r²SCAN+rVV10 predicts that monoclinic TaPtSe4 (#12) has an average DOS within approximately ±0.2 eV of the Fermi level of 0.518 states/eV per atom.